PET-OMat-S (machine-learned potential) predicts that GeWO5 in Amm2 has a bulk modulus K of 166 GPa.
GGA-PBE gives Pb₃S₂Se in #139 (+2.4% biaxial strain parallel to (001)) an average electron effective mass of 0.16 m_e.
GFN1-xTB (tight binding) predicts that TaMo₃Se₈ in #187 (-1.6% biaxial strain parallel to (0001)) has a mean atomic volume of 19.3 Å^3/atom.
GGA-PBE gives TaSbV₂O₁₀ in #6 (remark: doubtful) an average electron effective mass of 3.26 m_e.